Formula	Case	Functional	Remark	log10 of the forward rate constant in site⁻¹ s⁻¹ at 200 °C and unit coverages	log10 of the forward rate constant in site⁻¹ s⁻¹ at 300 °C and unit coverages	log10 of the forward rate constant in site⁻¹ s⁻¹ at 400 °C and unit coverages
reaction Ru(PhEt)(chd)* + O* → Ru(PhEt)* + cyclo[CH(O)CH2CH2CHCHCH]* on Ru(0001) precovered with 7.5 O per nm²	1.59 nm² cell, PhEt: ethylbenzene, chd: 1,3-cyclohexadiene	harmonic transition-state theory on optB88-vdW//rev-vdW-DF2	the same calculation in rev-vdW-DF2 missed its lab check on clean surfaces' barriers; only an estimate, as no saddle converged; may be too fast, as any rise to the separated fragments isn't counted	-6.3	-2.8	-0.3
reaction CH3OH* + F* → CH3O* + HF* on the Mo(110) surface	-	harmonic transition-state theory on optB88-vdW//rev-vdW-DF2	the same calculation in rev-vdW-DF2 missed its lab check on barriers; a lower minimum lies just before the saddle	8.7	9.5	10.0